Simulation summary

crystal	space group	case	theory	remark	result
amorphous Ga2O3	-	12 O atoms (those within 4 Å of the defect) at an O vacancy holding one H (charge +1; as H on metal; the missing O was bonded to 3 Ga; nearest metals Ga at 1.9 Å, Ga at 2.0 Å, Ga at 2.4 Å, Ga at 2.8 Å and Ga at 3.6 Å)	r2SCAN	not checked against measurements; a learned potential made the glass; without the cell's charged background, about 0.2 eV higher per unit of positive charge	mean initial-state O 1s binding-energy shift (relative to the same atoms without the defect) 0.24 eV
sphalerite ZnSe	-	Co_{Zn}, energetically preferred configuration in each charge state	DD-r²SCAN	not checked against measurements	relaxation volume (charge 0) -0.7 Å³; slope of the formation energy with tensile biaxial strain in the (001) plane (charge 0) 2 meV/%; slope of the formation energy with tensile strain under uniaxial stress along [110] (charge 0) 1 meV/%
gallium zinc oxide (amorphous, 2 Ga per 1 Zn)	-	O atom (neighbours Ga at 1.82 Å (which has 5 O), Ga at 1.82 Å (4 O), Zn at 1.98 Å (4 O); 2.67 Å from the defect) at interstitial H (charge -1; as H on metal; nearest metals Ga at 1.5 Å, Zn at 2.4 Å, Ga at 2.5 Å, Ga at 2.9 Å and Ga at 3.3 Å)	LAK on r²SCAN geometries	such values missed their lab check; a learned potential made the glass; usually not the lowest form at this charge	quadrupole coupling C_Q of ¹⁷O 5.01 MHz; field-gradient asymmetry η 0.89
NiAl	Pm-3m	Sn migration by the vacancy mechanism, starting from Sn on Ni's site and a vacancy of Ni, whose lowest pair has Sn moved to Al's site, rich limits set by the pure elements or spontaneous vacancies, ignoring other compounds	RPBE on r²SCAN geometries	the same calculation in r2SCAN missed its lab check; an upper bound; diffusion in real samples may be far faster	activation energy of diffusion with equilibrium vacancies (Ni-rich) 2.78 eV; activation energy of diffusion with equilibrium vacancies (Al-rich) 1.74 eV
amorphous indium gallium zinc oxide with an atomic ratio of In:Ga:Zn = 5:1:6	-	Ga atom (bonded to 5 O; 3.69 Å from the defect) at an O vacancy (charge 0; the missing O was bonded to 2 In and 2 Zn; nearest metals In at 1.8 Å, In at 1.9 Å, Zn at 2.0 Å, Zn at 2.6 Å and Ga at 3.7 Å)	LAK on r²SCAN geometries	such values missed their lab check; a learned potential made the glass	quadrupole coupling C_Q of ⁷¹Ga -10.7 MHz
amorphous indium gallium zinc oxide with an atomic ratio of In:Ga:Zn = 1:2:1	-	O atom (bonded to 3 Ga and 1 Zn; 3.00 Å from the defect) at an O vacancy holding one H (charge +1; as H on metal; the missing O was bonded to 1 In and 2 Ga; nearest metals Ga at 1.8 Å, In at 2.3 Å, Zn at 2.8 Å, Zn at 2.8 Å and Zn at 3.1 Å)	r2SCAN	not checked against measurements; a learned potential made the glass; without the cell's charged background, about 0.2 eV higher per unit of positive charge; with the core hole its sign may differ	initial-state O 1s binding-energy shift (relative to its element's mean in the defect-free film) 0.05 eV; initial-state O 1s binding-energy shift (relative to the same atom without the defect) -0.19 eV
SiClCH3 adsorbed on Si/Ti-terminated C54-TiSi2(131) (axes a < b < c)	-	-	rev-vdW-DF2	-	shortest bond from adsorbate Si to surface Ti 2.41 Å; shortest bond from adsorbate Si to surface Si 2.45 Å; shortest bond from adsorbate Cl to surface Ti 2.39 Å; C-H bond length within the adsorbate 1.10 Å; C-Si bond length within the adsorbate 1.88 Å; Si-Cl bond length within the adsorbate 2.43 Å
alpha-quartz GeO2	No. 152	Y_{Ge}-Al_{Ge} complex, charge -1, spin 1/2, about C1 symmetry, nucleus: Y with 4 O at 2.07 to 2.22 Å, part of the defect, 2.22 Å from the atom with the most spin	PBEsol on HSE06 geometries	-	net spin on the atom (in its Voronoi cell) -0.003 electrons
bare GaAs(110) surface	-	reaction GaCl(g) → GaCl* (adsorption of a growth species), cell cross-section 1.35 nm² parallel to the surface	rev-vdW-DF2//r²SCAN+rVV10	not checked against measurements	adsorption energy (negative if bound) -0.84 eV
reaction Sc(Me-amd)Cp2* → ScCp2* + Me-amd* on Al/Sc-terminated Al3Sc(111) precovered with 6.9 H per nm²	-	2.03 nm² cell, Me-amd: N,N'-dimethylacetamidinate	harmonic transition-state theory on r²SCAN+rVV10//rev-vdW-DF2	the same calculation in rev-vdW-DF2 missed its lab check on clean surfaces' barriers; the search may have missed a lower arrangement of the layer; any barrier to entering the layer is left out; only an estimate, as no saddle converged; may be too fast, as any rise to the separated fragments isn't counted; further bonds break past the saddle	log10 of the reaction probability per collision from the gas (300 °C, if the layer doesn't block it) -11.0
amorphous In-Ga-Zn oxide (In:Ga:Zn = 3:1:1)	-	Ga atom (bonded to 3 O; to 4 O without the defect; 3.12 Å from the defect) at interstitial H (charge -1; as a hydroxyl; nearest metals In at 2.7 Å, In at 2.7 Å, In at 2.7 Å, In at 2.8 Å and Ga at 3.1 Å)	r2SCAN	not checked against measurements; a learned potential made the glass; metals trap two of the electrons, and in HSE06 such forms are almost never as stable as charge +1; includes a lasting rearrangement of the glass; without the cell's charged background, about 0.2 eV higher per unit of positive charge; with the core hole its sign may differ	initial-state Ga 1s binding-energy shift (relative to its element's mean in the defect-free film) 0.45 eV; initial-state Ga 1s binding-energy shift (relative to the same atom without the defect) 0.83 eV
amorphous Ga-Zn oxide (Ga:Zn = 1:5)	-	O atom (neighbours Ga at 1.81 Å (which has 4 O), Zn at 1.91 Å (4 O), Zn at 2.01 Å (4 O)), defect-free, quenched sample 2, 1 eV broadening, energy scale calibrated to ZnO's measured peak	LAK with a full core hole on r²SCAN geometries	not checked against measurements; a learned potential made the glass	peak cross-section of the O K-edge absorption (1st of 2 peaks) 1.14 Mb; peak cross-section of the O K-edge absorption (2nd of 2 peaks) 0.37 Mb
C	No. 227	Ag_{C}, charge +2, spin 1/2, about C3v symmetry, nucleus: C with 4 C at 1.52 to 1.54 Å, 5.45 Å from the atom with the most spin, mean of 3 alike	HSE06	-	principal ¹³C hyperfine value (smallest in size) 4.53 MHz; principal ¹³C hyperfine value (middle in size) 4.68 MHz; principal ¹³C hyperfine value (largest in size) 7.53 MHz; core-polarization part of the isotropic ¹³C hyperfine coupling -0.82 MHz
Ru	No. 194	randomly distributed I_Ru substitutional defects, 6.2 defects per 100 lattice sites	PBEsol	-	density of states at the Fermi level 0.88 states/(eV atom)
bare W(110) surface	-	I atom (bonded to C, and to 2 W of the surface) of intact adsorbed EtI, surface coverage 0.88 nm⁻²	r²SCAN on r²SCAN+rVV10 geometries	at best metastable, as a reacted form is lower	Bader charge of I (ground state) -0.06 e; Bader charge of I (with the core hole, counting its charge) 0.10 e; adsorbate's gain of Bader electrons with the core hole (which overstates the charge transfer) 0.80
TaN	No. 189	ε phase, uniaxial tension along [0001], other stresses relaxed	r2SCAN	-	transverse strain (perpendicular to the load and to [2-1-10], at 1% tensile strain) -0.2 %; transverse strain (perpendicular to the load and to [2-1-10], at 2.5% tensile strain) -0.5 %; transverse strain (perpendicular to the load and to [2-1-10], at 5% tensile strain) -1.0 %; transverse strain (perpendicular to the load and to [2-1-10], at 7.5% tensile strain) -1.5 %; transverse strain (perpendicular to the load and to [2-1-10], at 10% tensile strain) -2.0 %; transverse strain (perpendicular to the load and to [2-1-10], at 12.5% tensile strain) -2.4 %
ordered Ga0.125Al0.875N	No. 8	vanadium substitutional on Ga, ordered phase of the alloy	DD-RSH-CAM	less sure for a partly filled d or f shell; this method missed its lab check	transition level above valence band (+2/+1) 1.33 eV; transition level below conduction band (+2/+1) 4.66 eV; transition level above valence band (+1/0) 2.32 eV; transition level below conduction band (+1/0) 3.67 eV; transition level above valence band (0/-1) 5.18 eV; transition level below conduction band (0/-1) 0.80 eV
InN (0001) surface, 2×2, In adatoms, otherwise adsorbate-free	-	reaction Si2H6(g) → SiH3* + SiH3* (dissociative adsorption; SiH3 goes to the In adatom and SiH3 to the In rest atom) at an adatom and the nearest rest atom (bare In and bare In), cell cross-section 1.30 nm² parallel to the surface	HSE06-D3(BJ)//r²SCAN+rVV10	not checked against measurements; its electronic state is in doubt; the surface has already gained unpaired spins	adsorption energy before reaction (negative if bound) -0.82 eV
2H-MoSe2 (P63/mmc) with a substitutional P_Se density of 3.2×10²⁰ cm⁻³ (1% of the Se sublattice)	-	bulk layered, fixed cell of the undoped crystal (r2SCAN+rVV10), periodic neutral dopants, 3m site	r²SCAN+rVV10	not checked against measurements	mean nearest-neighbor distance of P 2.421 Å; displacement of P from the lattice site 0.13 Å; mean nearest-neighbor distance of the replaced atom in the undoped host 2.530 Å
the product complex of the gas-phase ligand exchange MoO2Br2 + In(CH3)3 → MoO2(CH3)Br + In(CH3)2Br	-	singlet	ωB97X-D3(BJ)	-	entropy at 298 K and 1 bar relative to the separated reactants -185.2 J/(mol K); O-In distance (additional bond between the two reactants) 2.28 Å; O-In Mayer bond order (additional bond between the two reactants) 0.25; total Hirshfeld charge on the first reactant's atoms -0.19 e
ordered Hf0.5Zr0.5O2	No. 7	Rh_{Hf}, μ_tot(q = -2) = 1 μB, μ_tot(q = -3) = 0 μB, q = -2 in a metastable atomic configuration	HISS	such values missed their lab check	vertical emission energy if radiative (electron capture at charge -2) 0.82 eV; vertical photoionization energy (electron release from charge -3) 3.24 eV
bare MgO(100)	-	F atom (bonded to C, and to Mg of the surface) of intact adsorbed hexafluoroacetylacetone (enol), coverage 0.71 per nm²	HSE06 ΔSCF on r²SCAN+rVV10 geometries	its lab check passed, but had no case like this; at best metastable, as a reacted form is lower; a bond of the surface opens	core-level F 1s binding energy (from the vacuum level of the adsorbate-free surface, calibrated to one measured line) 692.82 eV
the product complex of the gas-phase ligand exchange Hf(CH3)F3 + Al(CH3)3 → Hf(CH3)2F2 + Al(CH3)2F	-	singlet	r²SCAN-D4//ωB97X-D3(BJ)	not checked against measurements	enthalpy at 298 K relative to the separated reactants -125.9 kJ/mol
amorphous In-Zn oxide (In:Zn = 2:1)	-	O atom (bonded to 2 In and 2 Zn at 1.96 to 2.20 Å), defect-free, quenched sample 5	HSE06 on r²SCAN geometries	such values missed their lab check; a learned potential made the glass; the sign means little, as η is near 1	quadrupole coupling C_Q of ¹⁷O 2.03 MHz